DFT results

Task: estimate the PBE+D3(BJ) result for a 2D sheet of antimony sulfide (C2/m) (1L).
Answer: cleavage energy 0.31 J/m^2

Q: What does PET-OMat-S (machine-learned potential) give for N3VZr2 (P-3m1)?
A: The K0 is 236 GPa.

Task: estimate the GGA-PBE result for HgINa2S (P4/mmm) (remark: doubtful: the cell and its end members may not have kept one structure).
Answer: energy relative to the composition-weighted average of Na3SI and Hg3SI in their Pm-3m forms -69.33 meV per atom

Task: estimate the r²SCAN result for a Va_Zn^0 center in ordered Zn0.25Cd0.75S (P-43m) (32 atoms/cell) (remark: doubtful: the moment doesn't fit the electron count, so bands are partly filled on this k-mesh).
Answer: net μ_spin per cell 0.885 μ_B and maximum site-projected spin moment 0.095 μ_B